Simulation summary

Mn3Pt [P63/mmc], (0001) surface, 4.0 Å film | DFT-LDA (remark: doubtful) | electron work function 5.46 eV